Computed values

PET-MAD-S 1.6+D3(BJ) (machine-learned potential) run on Tl3AlGa2S3Se3 (Cm) finished: wavenumber of the lowest-lying optical phonon at the Brillouin zone centre (negative if imaginary) = 38.39 cm^-1
r2SCAN run on PbSbAsO6 (P312), under biaxial strain of +2.4% in the (0001) plane finished: calculated direct gap E_g,dir = 2.393 eV
PBEsol run on Al3Ga3WO12 (R3) finished: V/N = 9.6 A^3/atom
r2SCAN run on GaS (I4/mcm), under an applied pressure of 2 GPa finished: cell parameter a = 7.364 Å, unit-cell parameter c = 5.943 Å, D_calc = 4.195 g/cc, avg. NN distance r_NN = 2.457 Å, Ga-site bond distance averaged over the first neighbor shell = 2.861 Å; vs experiment: GaS (P63/mmc) at ambient pressure: density 3.86 g/cm³ (298 K)
PBEsol run on L10 TiGa (P4/mmm), -2.4% uniaxial strain along [001] finished: wavenumber of the lowest-lying optical phonon at the Brillouin zone centre (negative if imaginary) = 208.0 cm^-1
PBE+U run on monoclinic GdNbO4 finished: net magnetic moment μ = 1.17 μB per atom
optB88-vdW run on PbSnCTe (R3m) (remark: doubtful: it includes the strain energy of another functional's geometry) finished: ΔH_f = 0.74 eV atom⁻¹
PBEsol+U run on CdZnSe2 (P-4m2) finished: hole effective mass (harmonic mean over directions) = 0.193 m_e